formula; symmetry; theory; remark; energy relative to the P-4m2 structure [meV/atom]
tetragonal cesium magnesium cadmium arsenide (CsMg₂Cd₂As₃); P4mm; rSCAN; doubtful: it includes the strain energy of another functional's geometry; 7.45